DFT results

Task: estimate the r2SCAN+rVV10 with HSE06 band edges result for the P3̄m1 Mg₃Nb₆O₁₁ (0001)/R3̄ CrCl₃ (0001) heterojunction.
Answer: valence offset (film less substrate) 2.49 eV and conduction offset (film less substrate) -0.243 eV

Q: What does r2SCAN meta-GGA give for Hf₂Nb₄SnC₂P₃ (P6̄m2, #187) (partner: Cu(111))?
A: The work of adhesion to Cu(111) by r2SCAN is 3.55 J/m² and the wetting ratio with Cu(111) by r2SCAN is 1.13.

Q: What does r2SCAN+rVV10 with HSE06 band edges give for the Fm3̄m KCl (100)/Pmn2₁ Cu₂ZnSiS₄ (010) heterojunction?
A: The valence offset (film less substrate) is -2.20 eV and the conduction offset (film less substrate) is 1.69 eV.

Q: What does r2SCAN+rVV10 give for P6₃/mmc WB₂ (101̄2) on Fm3̄m SrS (100) (remark: this method failed a lab check: work of separation)?
A: The work of separation is 0.991 J/m².

Q: What does r2SCAN+rVV10 give for P3̄m1 MgBr₂ (0001) on R3̄m NiCl₂ (0001)?
A: The work of separation is 0.175 J/m², the shortest distance across is 3.59 Å and the interface dipole is 0.0243 eV.

Q: What does HSE06+SOC give for the interface of Ge with Si₀.₃₁₂₅Ge₀.₅₉₃₇₅Sn₀.₀₉₃₇₅, (001) orientation, at the in-plane lattice constant of Ge?
A: The electron barrier from the first layer into the second is 0.0111 eV, the hole barrier from the first layer into the second is 0.111 eV, the calculated first layer's gap is 0.716 eV and the calculated second layer's gap is 0.838 eV.

Q: What does r2SCAN meta-GGA give for Ti₂GaN MAX phase?
A: The shear modulus is 120 GPa and the Young's modulus is 292 GPa.

Task: estimate the r2SCAN+rVV10 result for Cd₁₆O₃S₁₃ (P4̄m2, #115).
Answer: shear modulus 17 GPa and Young's modulus 47 GPa